Calculated properties

When Pm-3m CsAu(110) on P42/nmc HgI2(001) is calculated with r2SCAN+rVV10, the work of separation is 0.266 J/m², the shortest distance across is 3.37 Å and the interface dipole is -0.783 eV.
We ran r2SCAN+rVV10 on cubic RuSi(100) with a cubic HfC(100) overlayer (remark: this method failed a lab check: work of separation) and found that its work of separation is 3.59 J/m².
When P6/mmm TaB2(0001) on P-4m2 AlGaAs2(100) [zincblende (110)], fit 2 is calculated with r2SCAN+rVV10 (remark: this method failed a lab check: work of separation), the work of separation is 2.90 J/m².
When tetragonal SnO2(101) with an orthorhombic BaSiO3(001) overlayer is calculated with r2SCAN+rVV10, the work of separation is 1.58 J/m², the shortest distance across is 2.09 Å and the interface dipole is -2.83 eV.
When I4/mcm CsN3(100) on Pnma SrTa2O6(101) is calculated with r2SCAN+rVV10, the work of separation is 0.827 J/m², the shortest distance across is 2.25 Å and the interface dipole is 1.21 eV.
We ran r2SCAN+rVV10 on Fm-3m TiN(100) on C2/m HgCdO2(100) (remark: this method failed a lab check: work of separation) and found that its work of separation is 1.78 J/m².
When Pm-3m VIr3(110) on F-43m ErNiSb(110) is calculated with r2SCAN+rVV10 (remark: this method failed a lab check: work of separation), the work of separation is 3.55 J/m².
When the Ag(001)–Ta-terminated Ta2N(10−11) interface is calculated with r2SCAN+rVV10, the work of separation is 3.05 J/m², the work of adhesion (at most twice the metal's surface energy) is 2.59 J/m², the contact angle is 0 degrees and the spacing is 1.51 Å.
We ran r2SCAN+rVV10 on tetragonal CuInSe2(110) with a tetragonal CdGeAs2(110) overlayer and found that its work of separation is 1.18 J/m², its shortest distance across is 2.36 Å and its interface dipole is -0.117 eV.
We ran r2SCAN+rVV10 on trigonal SrZn2P2(0001) with a rhombohedral CdCN2(01-12) overlayer and found that its work of separation is 0.811 J/m², its shortest distance across is 2.06 Å and its interface dipole is -0.289 eV.
When tetragonal MgSiAs2(101) with a tetragonal TiAl3(001) overlayer is calculated with r2SCAN+rVV10 (remark: this method failed a lab check: work of separation), the work of separation is 2.04 J/m².
When pyrochlore Ca2Nb2O7(110) with a fluorite CaF2(110) overlayer is calculated with r2SCAN+rVV10, the work of separation is 0.990 J/m², the shortest distance across is 2.11 Å and the interface dipole is -0.907 eV.
We ran r2SCAN+rVV10 on cubic KZnF3(100) with a fcc Al(100) overlayer (remark: this method failed a lab check: work of separation) and found that its work of separation is 0.646 J/m².
We ran r2SCAN+rVV10 on fcc Cu(100) with a tetragonal Cr5B3(001) overlayer and found that its work of separation is 4.07 J/m², its shortest distance across is 1.91 Å and its contact potential is 0.909 eV.
When R-3m Ba3Nb2O8(0001) on Pnnm InS(101) is calculated with r2SCAN+rVV10, the work of separation is 0.714 J/m², the shortest distance across is 2.18 Å and the interface dipole is -2.95 eV.
When Fm-3m Co(100) on P63mc AlN(10-10) is calculated with r2SCAN+rVV10 (remark: this method failed a lab check: work of separation), the work of separation is 2.39 J/m².
When hexagonal LaCu2(0001) with a tetragonal Hf3Si2(110) overlayer is calculated with r2SCAN+rVV10, the work of separation is 3.82 J/m², the shortest distance across is 2.22 Å and the contact potential is 0.148 eV.
When cubic KBr(110) with a cubic CdS(110) overlayer is calculated with r2SCAN+rVV10, the work of separation is 0.316 J/m², the shortest distance across is 2.78 Å and the interface dipole is 1.37 eV.
When tetragonal Si3Ge(210) [diamond structure (310)] with a hcp Tl(10-10) overlayer is calculated with r2SCAN+rVV10 (remark: this method failed a lab check: work of separation), the work of separation is 1.36 J/m².
We ran r2SCAN+rVV10 on hexagonal Mg(0001) with an orthorhombic YGe(001) overlayer and found that its work of separation is 1.36 J/m², its shortest distance across is 2.70 Å and its contact potential is -0.643 eV.
We ran r2SCAN+rVV10 on 1T-PdTe2(0001) with a monoclinic Ni3Sn4(20-1) overlayer and found that its work of separation is 1.25 J/m², its shortest distance across is 2.52 Å and its contact potential is -0.458 eV.
When Pnnm Ti2Se(100) on Fm-3m Cu(100) is calculated with r2SCAN+rVV10, the work of separation is 2.93 J/m², the shortest distance across is 2.39 Å and the contact potential is -0.767 eV.
When P31c Si3N4(10-10) on I4/mmm Ca4Sb2O(001) is calculated with r2SCAN+rVV10, the work of separation is 1.76 J/m², the shortest distance across is 2.27 Å and the interface dipole is 0.286 eV.
We ran r2SCAN+rVV10 on cubic LaAlO3(110) with a monoclinic Ga2Se3(010) overlayer and found that its work of separation is 1.26 J/m², its shortest distance across is 1.87 Å and its interface dipole is 0.731 eV.